DFT results

Ba4Pd3Cu in #25 was studied in r2SCAN, where its shear modulus of elasticity equals 13.6 GPa, its modulus of elasticity in tension equals 35.4 GPa, its negative ratio of transverse to axial strain equals 0.30, its ρ_calc equals 6.21 g cm⁻³, its bulk modulus of elasticity equals 28.5 GPa and its universal elastic anisotropy index equals 0.34. Within r2SCAN, LuCoC2 in #38 is found to have a shear modulus of elasticity of 108 GPa, a modulus of elasticity in tension of 272 GPa, a negative ratio of transverse to axial strain of 0.26, a ρ_calc of 9.50 g cm⁻³, a bulk modulus of elasticity of 177 GPa and a universal elastic anisotropy index of 0.50. Within r2SCAN, Ni3AuZn2 in P4/mmm is found to have a shear modulus of elasticity of 48.7 GPa, a modulus of elasticity in tension of 134 GPa, a negative ratio of transverse to axial strain of 0.37, a ρ_calc of 11.3 g cm⁻³, a bulk modulus of elasticity of 176 GPa and a universal elastic anisotropy index of 8.7. Zr2Se3 in #11 was studied in r2SCAN, where its shear modulus of elasticity equals 33.2 GPa, its modulus of elasticity in tension equals 83.1 GPa, its negative ratio of transverse to axial strain equals 0.25, its ρ_calc equals 5.79 g cm⁻³, its bulk modulus of elasticity equals 54.0 GPa and its universal elastic anisotropy index equals 0.90.